cubic diamond (carbon), N–Sn complex (N$_{\mathrm{C}}$–Sn$_{\mathrm{C}}$), q = 0, point group Cs by RPBE at r2SCAN's lattice -> average distance between the defect N atom and 2 neighboring C atoms 1.410 Å